compound  space group  case  functional  remark  result
LiF (100) surface  -  ligand transfer F* + BCl3 → Cl* + BFCl2, which hands Cl to a top Li atom (originally bonded to 5 F), periodic surface cell, 1.18 nm² in area  rev-vdW-DF2//r2SCAN+rVV10  not checked against measurements  reactant adsorption energy before reaction (negative means binding) -0.61 eV; reaction energy at infinite separation of both reactants and products -0.19 eV; final-state energy before desorption, relative to the separated reactants -0.42 eV; desorption energy (E_des) of the gas-phase product 0.23 eV
dissociation of Mo(NH3)(PF3)5* into Mo(NH3)(PF3)4* and PF3* on Mo/N-terminated β-Mo2N(001)  -  -  optB88-vdW//rev-vdW-DF2  the same calculation in rev-vdW-DF2 missed its lab check; a lower path, on which other bonds change too, may exist; only an estimate, as no saddle converged  forward activation barrier from the adsorbed reactant 1.19 eV
beta-carborundum  -  W_{Si}, 3C polytype, charge +1, spin 1/2, about D2d symmetry, nucleus: Si with 4 C at 1.88 to 1.89 Å, 5.34 Å from the atom with the most spin, mean of 8 alike  HSE06  -  N↑ − N↓ in the atom's Voronoi cell 0.001 electrons
HfOsGe  P-62m, hexagonal  -  RPBE  not checked against measurements; the lattice has imaginary phonons at 295 K in one or more functionals  ballistic conductance per unit area across the (0001) plane 0.735 ×10¹⁵ S/m²; ballistic conductance per unit area across the (10-10) plane 0.226 ×10¹⁵ S/m²; ballistic conductance per unit area across the (11-20) plane 0.225 ×10¹⁵ S/m²; ballistic conductance per unit area across the (10-11) plane 0.640 ×10¹⁵ S/m²; average Sharvin conductance per unit area over all plane orientations 0.456 ×10¹⁵ S/m²
beta-gallia  C2/m, monoclinic  Sn_{Ga}–Li_{Ga} pair, charge 0, spin 1/2, on the Ga site with 6 O at a mean 2.00 Å and the Ga site with 6 O at a mean 2.00 Å, about C1 symmetry, nucleus: O with 3 Ga at 1.84 to 1.96 Å, 2.98 Å from the atom with the most spin  HSE06  -  smallest-magnitude principal value of the ¹⁷O hyperfine tensor -1.07 MHz; principal component of A(¹⁷O) with the second-largest magnitude -1.21 MHz; oxygen-17 hyperfine interaction tensor eigenvalue farthest from zero -15.9 MHz; core spin-polarisation contribution to A_iso(¹⁷O) 3.90 MHz
an O vacancy near the interface of SiO2 on Ge(001)  -  0.5 Å into the amorphous SiO2 from interface 1, total charge 0, reaction: Si-Ge + H2O → Si-OH + H-Ge  r2SCAN + harmonic transition-state theory  one path at one site in one model; may include a change elsewhere in the stack; more than one step, with one saddle converged; only H's modes are counted, with one too many at the saddle; no tunnelling; not checked against measurements  deuterium kinetic isotope effect (k_H/k_D) on the forward rate constant at 125 °C 2.1; deuterium kinetic isotope effect (k_H/k_D) on the forward rate constant at 400 °C 1.5; hydrogen/deuterium rate ratio of the back reaction at 125 °C 0.9; hydrogen/deuterium rate ratio of the back reaction at 400 °C 0.9
otherwise H-passivated (110) surface of Si  -  band of the Ge-H stretch of GeH3 bonded to Ge (mixed with the Si-H stretch of SiH bonded to three Si; 2 modes per cell) at the reacting site after the step Ge2H6(g) → GeH3* + GeH3* (at two bonded surface atoms (bare Ge and bare Ge)), computational cell 1.3 nm² in area  PBEsol  the product may have lower forms  mean harmonic wavenumber weighted by IR intensity 2089 cm⁻¹
CH2CH2I* on PF3-precovered Ir(111), 2.9 PF3 nm⁻²  -  slab area 1.03 × 10⁻¹⁴ cm² per cell  rev-vdW-DF2  -  q_Bader(ads) 0.24 e; change in work function due to adsorption -0.71 eV; top harmonic vibrational frequency of the adsorbed species 3050 cm⁻¹
m-hafnium dioxide  -  H_{i}–Sn_{Hf} pair, total spin moment of 0 μB in the +1 charge state and 1 μB in the 0 charge state  HSE06  one charge is never the lowest (negative U); such barriers missed their lab check, and real ones can be far lower  Marcus barrier for electron capture in charge state +1 0.00 eV
BAs  F-43m  antiphase boundary on (112), cell with two inequivalent boundaries, repeated every 30 Å  HSE06 on r2SCAN geometries  not checked against measurements  computed bandgap narrowing 0.598 eV; VBM shift relative to the perfect crystal 0.152 eV; conduction band offset relative to the perfect crystal (positive upward) -0.446 eV; computed bandgap of the fault-free crystal 1.827 eV
oxygen interstitial (O_i) in a-InGaZnO4 quenched at a rate of 270 K/ps  -  site whose q = 0 relaxed structure is a peroxide, cation distances 1.94 Å (Zn) and 1.98 Å (Zn) for one O, 1.93 Å (Zn) and 2.15 Å (In) for the other  DD-PBE0  a learned potential made the glass; not checked against measurements, and a related check on crystals missed; a single hole may be bound too weakly; one site in one model; includes a lasting rearrangement of the glass  (-1/-2) thermodynamic transition level below the conduction band edge 1.43 eV; (-1/-2) thermodynamic transition level above the valence band edge 1.92 eV
beta-trisilicon tetranitride  P63/m, hexagonal  Si_{N}–Hf_{Si} pair, 0 charge state, spin-1/2, at the N site with 3 Si neighbors at an average distance of 1.74 Å, near-C1 symmetry  r2SCAN on HSE06 geometries  -  total spin population on the Hf atoms 0.20 electrons; total spin population on the N atoms 0.25 electrons; total spin population on the Si atoms 0.56 electrons
HfO2/SiO2 gate stack on Si(001)  -  O atom (bonded to 1 Si at 1.62 Å and 1 Sb at 2.01 Å with an angle of 148°; bonded to the added Sb; 0.1 Å into the amorphous SiO2 from the Si/SiO2 interface at the channel's upper face) at a Si dangling bond (backed by two Si and one O) with Sb in place of the Si (charge 0; 0.3 Å into the Si from the Si/SiO2 interface at the channel's upper face) in a stack  HSE06 ΔSCF  atoms' shifts narrowly missed their lab check; one small model of the interface  ΔBE (O 1s, same atom, with defect minus without) -0.91 eV
cubic boron nitride  -  Co_{B}, charge -1, spin 3/2, about Td symmetry, nucleus: N with 4 B at 1.56 to 1.58 Å, 3.0 Å from the atom with the most spin, mean of 12 alike  r2SCAN on HSE06 geometries  in a test radical the isotropic part was over 25% off the all-electron value  isotropic part of the nitrogen-14 hyperfine tensor 0.48 MHz; ¹⁴N anisotropic hyperfine constant b (A∥ = a + 2b) 0.20 MHz
(101) surface of α-cristobalite SiO2 with 4.9 Q³ silanols/nm²  -  band of the skeletal bend at C bonded to O and Ru (mixed with the skeletal bend at Ru bonded to two C and three O; the higher in wavenumber of 2 such; 2 modes per cell) at the reacting site after the step O-Ru(C5H5)(CO)2* + H2O → O-Ru(OH)(CO)2* + CpH (earlier: RuCpEt(CO)2 binds at O-H and loses Et as C2H6), computational cell 1.6 nm² in area  PBEsol  such values missed their lab check in r2SCAN+rVV10; the product may have lower forms  mean harmonic wavenumber weighted by IR intensity 547 cm⁻¹
Rh(111)/wz-Al0.67Sc0.33N(0001)/Rh(111) heterostructure under short-circuit conditions  -  8 cation planes thick, ordered alloy with zigzag chains of the rarer cation, fcc Rh strained to fit the film, abrupt single-domain model, polarized from bottom to top, with one N moved from the film's outermost layer into the electrode at the bottom interface, one per 83 Å², neutral cell, planes counted from the interface that the polarization points away from  r2SCAN+rVV10  not checked against measurements  average Bader charge of the cations in cation plane 1 2.17 e; average Bader charge of the cations in cation plane 2 2.23 e; average Bader charge of the cations in cation plane 3 2.23 e; average Bader charge of the cations in cation plane 4 2.23 e; average Bader charge of the cations in cation plane 5 2.23 e; average Bader charge of the cations in cation plane 6 2.23 e